DFT results

According to r2SCAN, ScTi2N2 (C2/m) has an incompressibility of 188 GPa. At the r2SCAN+rVV10 level, Na2Ga2GeS6 (Fdd2) shows a shear modulus μ of 11 GPa and an elastic modulus of 29 GPa. According to HSE06, Fe-langasite Sr3Fe3TaSi2O14 (remark: the magnetic order is undecided) has a net magnetization of 0.2 Bohr magnetons per atom. At the r2SCAN+D4 level, the SbSiTe3(0001) surface (R-3) shows a specific surface energy of 0.1 J m-2.